First-principles data

compound	system	theory	remark	transition level above valence band of 4H-SiC (0/-1) [eV]
near-interface H interstitial in nitrided SiO₂/4H-SiC on the polar faces	1.2 Å into the amorphous SiO2 from interface 2, the C face, (000-1), of 4H-SiC against nitrided SiO2, bonded to 1 N at charge +1, bonded to 1 O at charge -1	r2SCAN meta-GGA	one site in one model; a metastable level in HSE06; the H stays a proton, with its electrons on the stack's own atoms; the same calculation in HSE06 missed its lab check	1.50